First-principles data

bare Rh(111), Cl atom (bonded to Si, and to Rh of the surface) of intact adsorbed SiMe3Cl, coverage 1.01 per nm² by r2SCAN ΔSCF on r2SCAN+rVV10 geometries (remark: its lab check passed, but had no case like this; at best metastable, as a reacted form is lower) → core-level Cl 2p3/2 binding energy (from the Fermi level, calibrated to one measured line) 199.62 eV
a-InGaZnO4 at a low density of 5.24 g/cm³, O atom (neighbours Ga at 1.87 Å (which has 4 O), In at 2.06 Å (4 O), Zn at 2.14 Å (4 O); 2.46 Å from the defect) at an O vacancy (charge +2; the missing O was bonded to 2 Ga and 1 Zn; nearest metals Zn at 1.7 Å, Ga at 2.6 Å, Ga at 2.8 Å, Ga at 3.6 Å and Ga at 3.7 Å), 1 eV line broadening, absolute energy scale set by the measured peak of ZnO by r2SCAN with half a core hole (remark: such values missed their lab check; a learned potential made the glass; includes a lasting rearrangement of the glass) → onset of the O K-edge absorption (where the cross-section reaches 0.25 Mb) 530.76 eV, centroid of the O K-edge absorption (over 528 to 548 eV) 538.27 eV, peak energy of the O K-edge absorption (1st of 2 peaks) 534.9 eV, peak energy of the O K-edge absorption (2nd of 2 peaks) 542.9 eV
model 2 of an amorphous SiO2 film on amorphous InGaZnO4, Zn atom (bonded to 1 N at 1.93 Å and 3 O at 1.99 to 2.18 Å; bonded to the added N; 2.1 Å into the amorphous InGaZnO4 from the interface) at N on O's site with added H (charge 0; 0.6 Å into the amorphous InGaZnO4 from the interface) in a stack by PBEsol ΔSCF on HSE06 geometries (remark: atoms' shifts narrowly missed their lab check; one small model of the interface) → core-level Zn 2p binding-energy shift (relative to the same atom without the defect) 0.03 eV, initial-state part of the Zn 2p shift (relative to the same atom without the defect) 0.16 eV, final-state (screening) part of the Zn 2p shift (relative to the same atom without the defect) -0.13 eV
SiO2 model cluster Si(OSiH3)(OH)2-OSiH3 at the second intermediate of its silicon–oxygen bond cleavage by HF in aqueous medium, 1 further explicit water, etchant at 1 mol/L, associative path; at this point: adduct by B3LYP-D4/C-PCM → Si-O distance (bond to the leaving group) 1.963 Å, Si-F distance (new bond) 1.683 Å, angle between the new bond and the bond to the leaving group 178 degrees
amorphous SiO2 surface with an OH density of 4.1 nm⁻², reaction [C4H9O3P]H* + HfCl4 → [C4H9O3P]HfCl3* + HCl at a full inhibitor layer of butylphosphonic acid (bound by BuPO3H2 + OH* → PC4H10O3* + H2O; 3.4 per nm²), less one molecule per cell,, in-plane cell area 1.45 nm² by ωB97M-V//r2SCAN+rVV10 (remark: not checked against measurements; from a constrained structure, not a true saddle; one patch of a glass that a learned potential made; the constraint may raise the top; the products lie above the transition state; the slab has a lower form) → transition-state energy (relative to the separated reactants) -1.92 eV
slab model of the antipolar orthorhombic Pbca ZrO2 (011) surface (free-standing, 8 cation layers), Miller indices referred to a 10.1 × 5.3 × 5.1 Å cell, clean surface by r2SCAN+rVV10 (remark: not checked against measurements) → surface stress along the cell's 7.32 Å edge (positive if tensile) 5.33 N/m, surface stress perpendicular to the cell's 7.32 Å edge (positive if tensile) -0.57 N/m, magnitude of the shear surface stress along the cell's 7.32 Å edge 1.63 N/m
two-atom system of uncharged Te and Xe in free space, lowest-lying state found, taken as positive with the positive pole at Xe by scalar-relativistic r2SCAN → dipole moment (2.4 Å apart) 3.55 D, dipole moment (2.6 Å apart) 3.47 D, dipole moment (2.8 Å apart) 3.28 D, dipole moment (3 Å apart) 1.59 D, dipole moment (3.25 Å apart) 1.17 D, dipole moment (3.5 Å apart) 0.80 D
cation-codoped polar orthorhombic ZrO2 containing La (6.25% of cation sites) and Nb (6.25% of cation sites), (001) film with ε_xx = ε_yy = -2% in the film plane, one quasirandom Zr28La2Nb2O64 supercell, monodomain, index 1 for the long axis, index 3 for the polarization direction relative to fluorite by LDA (remark: not checked against measurements) → piezoelectric constant e33 -1.59 C/m², piezoelectric constant e31 -0.56 C/m², piezoelectric constant e32 -1.70 C/m², piezoelectric constant e15 0.04 C/m², piezoelectric constant e24 1.16 C/m²